compound & space group & case & theory & remark & result \\
\hline
clean W(110) & - & C atom (in CO; bonded to O, and to 4 W of the surface) of the adsorbed product of the step CoCp(CO)2 → Co(C5H5)(CO)* + CO*, surface concentration Γ = 0.88 nm⁻² & PBEsol ΔSCF on r²SCAN+rVV10 geometries & not checked against measurements; the product may have lower forms & ΔBE(C 1s) vs. C bonded to O and Co in CpCo(CO)2(g), adsorbate-free work function added -2.98 eV \\
Si(100)-(2×1), with one H on each dimer atom & - & C atom (in C4H10Al; bonded to 2 H, C and Al; one of 2 alike) of the adsorbed product of the step Si-H* + AlEt3 → Si-AlEt2* + C2H6, coverage 0.85 per nm² & HSE06 ΔSCF on r²SCAN+rVV10 geometries & not checked against measurements; the product may have lower forms & ΔE$_B$(C 1s) with C bonded to 2 H, C and Al in gas-phase AlEt3 as zero -1.04 eV \\
silanol-terminated SiO$_2$ (α-cristobalite, (101) face) with 4.9 single ≡Si–OH sites per nm² & - & C atom (bonded to 3 H and Al; C-Al 1.94 Å) of intact adsorbed AlMe2Cl, surface concentration Γ = 0.61 nm⁻² & HSE06 ΔSCF on r²SCAN+rVV10 geometries & not checked against measurements & C 1s binding energy shift relative to C bonded to 3 H and Al in gas-phase AlMe2Cl -1.14 eV \\
pristine (010) facet of Pnma NiSi (smallest lattice constant b) & - & C atom (bonded to 3 H and Al, and to Ni of the surface; C-Al 2.08 Å, C-surface Ni 2.20 Å) of intact adsorbed AlMe3, surface concentration Γ = 0.89 nm⁻² & r²SCAN ΔSCF on r²SCAN+rVV10 geometries & not checked against measurements; the thin slab distorts; the surface is metastable, as it has a lower form; at best metastable, as a reacted form is lower & C 1s binding energy shift relative to C bonded to 3 H and Al in gas-phase trimethylaluminum, with the work function of the adsorbate-free surface added -1.18 eV; initial-state part of the C 1s shift (relative to C bonded to 3 H and Al in gaseous AlMe3, after adding the adsorbate-free surface's work function) 1.46 eV; final-state (screening) part of the C 1s shift (relative to C bonded to 3 H and Al in gaseous AlMe3, after adding the adsorbate-free surface's work function) -2.64 eV \\
($\bar{1}$11)-oriented monoclinic HfO$_2$ after surface hydroxylation (2.3 × 10¹⁴ terminal and 2.3 × 10¹⁴ bridging OH groups/cm²) & - & C atom (in C2F3O2; bonded to 3 F and C) of reacted CF3COOH (split into C2F3O2 (on Hf) and H (on O)), surface concentration Γ = 0.76 nm⁻² & HSE06 ΔSCF on r²SCAN+rVV10 geometries & not checked against measurements; other products may be lower & C 1s binding energy minus that of C bonded to 3 F and C in gaseous CF$_3$COOH -1.38 eV \\
hydroxylated α-Al2O3(0001), with 15.3 bridging OH per nm² & - & C atom (in C13H17HfO; bonded to 3 H and O) of the adsorbed product of the step O-H* + Hf(MeCp)2Me(OMe) → O-Hf(MeCp)2(OMe)* + CH4, coverage 0.73 per nm² & HSE06 ΔSCF on r²SCAN+rVV10 geometries & not checked against measurements; the product may have lower forms & core-level C 1s binding-energy shift (relative to C bonded to 3 H and O in gaseous Hf(MeCp)2Me(OMe)) -1.19 eV \\
InGaZnO$_4$ (amorphous, 6.9 surface OH per nm²) & - & C atom (bonded to 2 H and C, and to Ga of the surface) of intact adsorbed C2H4, surface concentration Γ = 0.86 nm⁻² & PBEsol ΔSCF on r²SCAN+rVV10 geometries & not checked against measurements; one small patch, and a learned potential made the glass; the surface is metastable, as it has a lower form; a bond of the surface opens & C 1s binding energy minus that of C bonded to 2 H and C in gaseous C$_2$H$_4$ -2.19 eV \\
Ru(0001)-(2×2) with 0.25 ML of O in hcp sites & - & C atom (bonded to 3 H and C) of intact adsorbed butanal, surface concentration Γ = 0.99 nm⁻² & r²SCAN ΔSCF on r²SCAN+rVV10 geometries & not checked against measurements & core-level C 1s binding-energy shift (relative to C bonded to 3 H and C in gaseous butanal, after adding the adsorbate-free surface's work function) -1.05 eV; initial-state part of the C 1s shift (relative to C bonded to 3 H and C in gaseous butanal, after adding the adsorbate-free surface's work function) 0.76 eV; final-state (screening) part of the C 1s shift (relative to C bonded to 3 H and C in gaseous butanal, after adding the adsorbate-free surface's work function) -1.81 eV \\
Ir(111), with a quarter layer of O in fcc hollows (2×2) & - & C atom (bonded to H, 2 C and Ir; one of 7 alike) of intact adsorbed (1,3-cyclohexadiene)(methylcyclopentadienyl)iridium, coverage 0.98 per nm² & PBEsol ΔSCF on r²SCAN+rVV10 geometries & not checked against measurements & core-level C 1s binding-energy shift (relative to C bonded to H, 2 C and Ir in gaseous Ir(MeCp)(chd), 1.42, 1.43 and 2.27 Å from its heavy neighbours, after adding the adsorbate-free surface's work function) 0.36 eV \\
clean Rh(111) & - & C atom (bonded to 3 H and C; one of 2 alike) of intact adsorbed acetone, surface concentration Γ = 1.01 nm⁻² & r²SCAN ΔSCF on r²SCAN+rVV10 geometries & not checked against measurements & core-level C 1s binding-energy shift (relative to C bonded to 3 H and C in gaseous acetone, after adding the adsorbate-free surface's work function) -2.08 eV; initial-state part of the C 1s shift (relative to C bonded to 3 H and C in gaseous acetone, after adding the adsorbate-free surface's work function) 0.62 eV; final-state (screening) part of the C 1s shift (relative to C bonded to 3 H and C in gaseous acetone, after adding the adsorbate-free surface's work function) -2.70 eV \\
bare Mo(110) & - & C atom (bonded to 3 H and C) of intact adsorbed butanal, coverage 0.89 per nm² & PBEsol ΔSCF on r²SCAN+rVV10 geometries & not checked against measurements; the hole is probably overscreened in this small cell & core-level C 1s binding-energy shift (relative to C bonded to 3 H and C in gaseous butanal, after adding the adsorbate-free surface's work function) -1.04 eV \\
4H-silicon carbide & - & O$_{\mathrm{i}}$-O$_{\mathrm{i}}$ pair, 4H polytype, charge 0, on the C site with 4 Si at 1.88 to 1.90 Å, atom: C with 2 O at 1.40 to 1.42 Å and 2 Si at 1.85 Å, 1.4 Å from the defect & HSE06 ΔSCF on r²SCAN geometries & such values missed their lab check & ΔE$_B$(C 1s) relative to the same site in the perfect lattice 3.23 eV; C 1s BE shift referenced to the mean over C sites in the pristine host 3.20 eV \\
amorphous Si2N2O with 1.7 NH2, 3.4 OH and 3.4 NH per nm² & - & C atom (in C5HF6O2, which has no bond to the surface; bonded to 3 F and C; one of 2 alike) of reacted hexafluoroacetylacetone (enol) (split into C5HF6O2 (with no bond to the surface) and H (on N)), surface concentration Γ = 0.85 nm⁻² & r²SCAN ΔSCF on r²SCAN+rVV10 geometries & not checked against measurements; one small patch, and a learned potential made the glass; the surface is metastable, as it has a lower form; other products may be lower & C 1s BE shift relative to the C site in gaseous H(hfac) with bonds to 3 F and C and heavy-atom neighbors at 1.34, 1.34, 1.34 and 1.52 Å -2.58 eV; initial-state part of the C 1s shift (relative to C bonded to 3 F and C in gaseous Hhfac, 1.34, 1.34, 1.34 and 1.52 Å from its heavy neighbours) -1.60 eV; final-state (screening) part of the C 1s shift (relative to C bonded to 3 F and C in gaseous Hhfac, 1.34, 1.34, 1.34 and 1.52 Å from its heavy neighbours) -0.98 eV \\
β-Si3N4(0001) with 6.0 NH2 and 6.0 NH per nm² & - & C atom (in C5H7O2, which has no bond to the surface; bonded to 3 H and C; one of 2 alike) of reacted acetylacetone (enol) (split into C5H7O2 (with no bond to the surface) and H (on N)), coverage 0.67 per nm² & r²SCAN ΔSCF on r²SCAN+rVV10 geometries & not checked against measurements; other products may be lower & carbon 1s core-electron binding energy shift (ΔCEBE) relative to the C site bonded to 3 H and one C in gaseous H(acac), 1.49 Å from its non-hydrogen neighbor -2.29 eV; initial-state part of the C 1s shift (relative to C bonded to 3 H and C in gaseous Hacac, 1.49 Å from its heavy neighbour) -1.34 eV; final-state (screening) part of the C 1s shift (relative to C bonded to 3 H and C in gaseous Hacac, 1.49 Å from its heavy neighbour) -0.95 eV \\
pristine CoSi$_2$(111) terminated by a complete Si–Co–Si triple layer & - & C atom (bonded to O and Co) of intact adsorbed CoCp(CO)2, surface concentration Γ = 0.91 nm⁻² & r²SCAN ΔSCF on r²SCAN+rVV10 geometries & not checked against measurements; partly dissociated, with a bond stretched by over 18% & ΔBE(C 1s) vs. C bonded to O and Co in CpCo(CO)2(g), adsorbate-free work function added -0.95 eV; initial-state part of the C 1s shift (relative to C bonded to O and Co in gaseous CoCp(CO)2, after adding the adsorbate-free surface's work function) 1.55 eV; final-state (screening) part of the C 1s shift (relative to C bonded to O and Co in gaseous CoCp(CO)2, after adding the adsorbate-free surface's work function) -2.50 eV \\
clean Cu(111) & - & C atom (bonded to H and 2 C) of intact adsorbed acetylacetone (enol), surface concentration Γ = 1.14 nm⁻² & r²SCAN ΔSCF on r²SCAN+rVV10 geometries & not checked against measurements & core-level C 1s binding-energy shift (relative to C bonded to H and 2 C in gaseous Hacac, after adding the adsorbate-free surface's work function) -0.90 eV; initial-state part of the C 1s shift (relative to C bonded to H and 2 C in gaseous Hacac, after adding the adsorbate-free surface's work function) 1.34 eV; final-state (screening) part of the C 1s shift (relative to C bonded to H and 2 C in gaseous Hacac, after adding the adsorbate-free surface's work function) -2.24 eV \\
clean Co(0001) & - & C atom (in CH3Al; bonded to 3 H and Al) of reacted AlMe2Cl (split into CH3Al (on Co), CH3 (on Co) and Cl (on Co)), surface concentration Γ = 1.19 nm⁻² & RPBE ΔSCF on r²SCAN+rVV10 geometries & not checked against measurements; other products may be lower; the hole is probably overscreened in this small cell & C 1s CLS (reference: C bonded to 3 H and Al in AlMe2Cl gas, WF of the adsorbate-free surface added) -1.40 eV \\
(111) surface of TiN with a full oxygen overlayer where the next nitrogen layer would lie and hydrogen on every third oxygen atom & - & C atom (in C5H9N2, which has no bond to the surface; bonded to H, C and N; one of 2 alike) of reacted 1,3-dimethylimidazol-2-ylidene (turned into C5H9N2 (with H from the slab, with no bond to the surface)), surface concentration Γ = 1.08 nm⁻² & PBEsol ΔSCF on r²SCAN+rVV10 geometries & not checked against measurements; an idealized termination; other products may be lower; the hole is probably overscreened in this small cell; a charge-transfer final state, so the main line may lie higher & core-level C 1s binding-energy shift (relative to C bonded to H, C and N in gaseous IMe, after adding the adsorbate-free surface's work function) -0.84 eV \\
BN & F-43m & C on B's site, charge -1, atom: C with 3 N at 1.48 to 1.49 Å and 1 B at 1.61 Å, part of the defect & HSE06 ΔSCF on r²SCAN geometries & such values missed their lab check & C 1s core-level shift with respect to C_N in the -1 charge state 5.45 eV \\
(0001) face of wurtzite-structure ZnO after hydroxylation, carrying 5.6 OH bridges per nm² & - & C atom (bonded to 3 H and C) of intact adsorbed acetic acid, surface concentration Γ = 0.92 nm⁻² & PBEsol ΔSCF on r²SCAN+rVV10 geometries & not checked against measurements; the slab has an unscreened polarization field; at best metastable, as a reacted form is lower; a bond of the surface opens & C 1s binding energy minus that of C bonded to 3 H and C in gaseous AcOH -3.47 eV \\
clean, distorted cubic TaN(100) surface & - & C atom (bonded to 2 O and C, and to N of the surface) of intact adsorbed acetic acid, surface concentration Γ = 0.65 nm⁻² & r²SCAN ΔSCF on r²SCAN+rVV10 geometries & not checked against measurements; the thin slab distorts; the surface is metastable, as it has a lower form; the slab is probably too thin, so it may be 0.4 eV off; at best metastable, as a reacted form is lower & C 1s binding energy shift with respect to C bound to 2 O and another C in gaseous AcOH (adsorbate-free surface's work function added) -3.04 eV; initial-state contribution to the C 1s core-level shift relative to C bonded to 2 O and C in gas-phase AcOH (work function of the adsorbate-free surface added) 0.42 eV; final-state contribution to the C 1s core-level shift relative to C bonded to 2 O and C in gas-phase AcOH after adding the work function of the adsorbate-free surface -3.46 eV \\